| Formula | Space group | Case | Theory | Computed lowest direct bandgap [eV] |
|---|---|---|---|---|
| Al<sub>6</sub>P<sub>3</sub>SbAs<sub>2</sub> | Cm, monoclinic | on the lattice of Ga6P3SbAs2 | r²SCAN+D3(BJ)-ATM | 1.464 |
| In2BP3 | I-4m2 | - | HSE06@PBE | 1.056 |
| ZrSSe | P3m1, trigonal | - | HSE06+D3(BJ) | 2.067 |
| CaB2GeO6 | R-3 | - | HLE16 | 5.497 |